* Ti-site co-substituted α-PbO₂-type TiO₂ (2 Y + 1 Mo, 16-f.u. cell), minimum-energy configuration among those examined, at zero applied stress: HSE06 on r2SCAN+rVV10 geometries (remark: the same calculation in r2SCAN+rVV10 missed its lab check; the rutile cell is partly reconstructed; the rutile cell can't hold a distortion that may lower it; the α-PbO2-type cell is partly reconstructed; these methods wrongly put other TiO2 phases below rutile; the α-PbO2-type cell's phonons weren't tested) ΔE_tot w.r.t. the rutile-type phase -70.1 meV per formula unit
* anatase TiO2 with 1 Zn for Ti and 1 interstitial Zn in 16 formula units, lowest arrangement found, stress-free: HSE06 on r2SCAN+rVV10 geometries (remark: the same calculation in r2SCAN+rVV10 missed its lab check; the rutile cell can't hold a distortion that may lower it; these methods wrongly put other TiO2 phases below rutile) ΔE_tot w.r.t. the rutile-type phase -72.9 meV per formula unit